Crystal & Symmetry & Case & Functional & EA [eV] \\
\hline
InBPAs & P3m1 & (11-20) surface, 7.4 Å film & GGA-PBEsol & 4.19 \\
(110) chalcopyrite beryllium silicon nitride surface & I$\bar{4}$2d, No. 122 & 5.8 Å film & GGA-PBE & 3.28 \\
matlockite (PbFCl) & P4/nmm, No. 129 & (100) surface plane, 4.1 Å film & GGA-PBEsol & 3.32 \\
Si$_2$Ge$_2$H & - & freestanding sheet, with F for the outermost H & r²SCAN & 6.65 \\